First-principles data

## amorphous oxide with a metal composition of In:Ga:Zn = 1:3:6, O atom (bonded to 1 Ga and 2 Zn; 3.95 Å from the defect) at an O vacancy (charge +2; the missing O was bonded to 1 Ga and 3 Zn; nearest metals Zn at 2.2 Å, Ga at 2.3 Å, Zn at 2.5 Å, Zn at 2.6 Å and Ga at 3.1 Å)
r2SCAN meta-GGA results
remark: such values missed their lab check; a learned potential made the glass; includes a lasting rearrangement of the glass
C_Q (e²qQ/h) of ¹⁷O: 5.16 MHz
quadrupolar asymmetry: 0.54

## a single P adatom on monolayer MoSe2
HSE06//r2SCAN+rVV10 results
remark: the same calculation in r2SCAN+rVV10 missed its lab check on barriers
Ed (hopping, easiest direction): 0.472 eV

## low-cristobalite SiO2(101) carrying 4.9 single (Q³) SiOH groups per 100 Å², reaction O-InMe2* + H2O2 → O-InMe(OMe)* + H2O (oxidant's insertion; following O-H* + InMe3 → O-InMe2* + CH4; the grafted In is bonded to one O and one OH of the surface), 1.63 nm² supercell
transition-state theory on HSE06-D3(BJ)//r2SCAN+rVV10 with a ωB97M-V cluster correction results
remark: not checked against measurements; a higher saddle may lie on the way; other bonds change too
base-10 logarithm of the forward reaction rate constant (s⁻¹) from the adsorbed complex at 300 °C: 0.1
base-10 logarithm of the forward reaction rate constant (s⁻¹) from the adsorbed complex at 400 °C: 2.1

## β-Si3N4(0001), surface coverage 6.0 NH2 nm⁻² and 6.0 NH nm⁻², reaction N-H* + TaCl5 → N-TaCl4* + HCl (first ligand exchange), 1.50 nm² surface cell
ωB97M-V//r2SCAN+rVV10 results
remark: not checked against measurements
binding energy before reaction (negative if bound): -1.63 eV

## monoclinic HfO2 in P21/c, Ca on Hf's site next to interstitial Cu, charge +2, spin 1/2, about C1 symmetry, nucleus: Ca with 7 O at 2.18 to 2.39 Å and 1 Cu at 2.56 Å, part of the defect, 2.37 Å from the atom with the most spin
r2SCAN on HSE06 geometries results
⁴³Ca quadrupolar coupling constant CQ: -2.44 MHz
Voronoi spin population of the atom: 0.006 electrons

## an O vacancy holding one H in amorphous In-Ge oxide (In:Ge = 5:1), Fermi level at the conduction band minimum, against ½O2 and ½H2
DD-PBE0 results
remark: a learned potential made the glass; not checked against measurements; some of its traps are shallow in r2SCAN, and may ionise in a larger cell
site-to-site standard deviation of the formation energy in charge state -1: 0.74 eV

## unfunctionalized NiAl(110), ordered monolayer of the amine C4H11N (R-NH2 → RNH2*, R = butyl)
BEEF-vdW on rev-vdW-DF2 geometries results
remark: this kind of calculation missed its lab check
energetically most favourable coverage on a per-molecule basis, of 3.46 and 4.33: 3.46 molecules/nm²

## bare Ni(111), reaction H2 → H* + H* (dissociative adsorption), 0.83 nm² cell
r2SCAN+rVV10 results
TS bond length of the H–H bond that is cleaved: 1.10 Å
lower bound on the imaginary frequency of the transition state: 737 1/cm

## terbium-doped Hf0.5Zr0.5O2 in the polar Pca2_1 phase, Tb on 6.25% of cation sites with compensating V_O on 1.56% of O sites, σ = 0, single SQS configuration, Hf15Zr15Tb2O63
DFT (PBEsol) results
tr(ε^S)/3 (static, relative): 24.3
ε11^S (static, a = long axis): 21.1
static dielectric constant along b at fixed strain: 26.1
polar-axis (c) static dielectric constant, strain-clamped: 25.7

## Si(001)-2×1 with all other surface sites capped by H, band of the symmetric Si-H stretch of SiH3 bonded to Si (one mode per cell) at the reacting site after the step SiH3CH3(g) → SiH3* + CH3* (at the two atoms of one dimer (bare Si and bare Si)), cell area 2.4 nm²
r2SCAN+rVV10 results
remark: the product may have lower forms
average length of the bonds undergoing the stretching vibration: 1.487 Å
Cartesian interatomic force constant along the bond: 16.4 eV/Å²

## HfSi2 in Cmcm, no. 63, C49 structure, axes c < a < b, in shear on (010) along [001], other stresses relaxed
DFT (PBEsol) results
remark: not checked against measurements
engineering shear strain at peak shear stress: 19.2 %

## Nb2N in P-31m, no. 162, vacancy-mediated Sn diffusion, Nb-substitutional, in a pair with V_Nb, rich limits at Δμi = 0 or zero vacancy formation energy, whichever is reached first, without other compounds
PBEsol on r2SCAN geometries results
remark: the same calculation in r2SCAN missed its lab check; diffusion in real samples may be far faster
activation energy for diffusion including vacancy formation in the niobium-rich limit: 6.11 eV
activation energy for diffusion including vacancy formation in the nitrogen-rich limit: 4.50 eV

## H_i in a-In-W-O (In:W = 14:1)
HSE06 hybrid DFT results
remark: a learned potential made the glass; not checked against measurements
SD over sites of the lowest one-hop proton transfer barrier to another O, charge state +1: 0.24 eV

## monoclinic ZrO2 in P2_1/c, no. 14, H–La defect pair (H_i–La_Zr), charge -1, spin 1/2, about C1 symmetry, nucleus: Zr with 7 O at 2.04 to 2.26 Å, 3.34 Å from the atom with the most spin
PBEsol on HSE06 geometries results
remark: not checked against measurements; this charge is never the stable one
⁹¹Zr quadrupole coupling constant CQ: -24.9 MHz

## NH2O⁻ attack on a GeH3-SiH3 cluster representing SiGe with Ge–Si bond rupture in aqueous medium, explicit solvation by 3 extra waters, 1 molar etchant, direct channel, not via an adduct
ωB97M-V/SMD//B3LYP-D4 results
remark: this method missed its lab check; ωB97M-V's barriers for Ge and SiGe are far above those from measured etch rates
Gibbs free energy of activation ΔG‡ at 25 °C for the greatest climb from the reactants or any previously reached minimum: 119.7 kJ mol⁻¹
log10 of the pseudo-first-order Eyring rate constant per bond in s⁻¹ at 25 °C and 1 mol/L etchant: -8.2
common logarithm of the per-bond second-order rate constant k2 in L mol⁻¹ s⁻¹ (Eyring theory, 25 °C, infinite dilution): -8.2

## zircon-type HfSiO4, substitutional Cu impurity at the Hf site (Cu_Hf), charge +1, spin 2, about C1 symmetry, nucleus: O with 1 Si at 1.63 Å, 1 Cu at 1.97 Å and 1 Hf at 2.28 Å, 1.97 Å from the atom with the most spin
HSE06 hybrid DFT results
remark: a lower, rearranged state exists
isotropic hyperfine parameter a for ¹⁷O: -17.6 MHz
anisotropic part b of the ¹⁷O hyperfine interaction (A∥ = a_iso + 2b): -5.22 MHz
Voronoi spin population of the atom: 0.127 electrons
local s-channel spin population (PAW-sphere projection): 0.009 electrons
Np↑ − Np↓ in the atom's PAW sphere: 0.111 electrons